Calculated properties

Q: What does DFT (PBEsol) give for BaSrAuSb [F-43m]?
A: The elastic stiffness coefficient c44 is 17.20 GPa, the Hill-averaged Poisson ratio is 0.280, the polycrystalline longitudinal sound velocity is 3.050 km s⁻¹, the polycrystalline shear wave velocity is 1.687 km s⁻¹ and the ΘD (elastic) is 177.4 K.

Task: estimate the SevenNet-0 (machine-learned potential) result for BaSr3Sb2O [I4mm].
Answer: elastic stiffness coefficient c44 13.75 GPa, Hill-averaged Poisson ratio 0.295, polycrystalline longitudinal sound velocity 3.414 km s⁻¹, polycrystalline shear wave velocity 1.839 km s⁻¹ and ΘD (elastic) 191.5 K

Task: estimate the hybrid DFT (HSE06) result for LiZrIrPb [F-43m].
Answer: elastic stiffness coefficient c44 91.12 GPa, Hill-averaged Poisson ratio 0.295, polycrystalline longitudinal sound velocity 4.459 km s⁻¹, polycrystalline shear wave velocity 2.406 km s⁻¹ and ΘD (elastic) 309.3 K

Q: What does SevenNet-l3i5+D3(BJ) (machine-learned potential) give for Zn2HfTiO6 [R3]?
A: The elastic stiffness coefficient c44 is 67.60 GPa, the Hill-averaged Poisson ratio is 0.335, the polycrystalline longitudinal sound velocity is 6.410 km s⁻¹, the polycrystalline shear wave velocity is 3.194 km s⁻¹ and the ΘD (elastic) is 480.2 K.